Calculated properties

formula; symmetry; system; theory; remark; ¹¹B Fermi contact term A_iso [MHz]; axial part b of the boron-11 hyperfine tensor (where A∥ = a + 2b) [MHz]
BN; F-43m, cubic; vacancy-carbon pair (Vac_B–C_B), charge 0, spin 1, about Cs symmetry, nucleus: B with 4 N at 1.51 to 1.60 Å, 4.01 Å from the atom with the most spin, mean of 2 alike; HSE06; in a test radical the isotropic part was over 25% off the all-electron value; -7.76; 1.43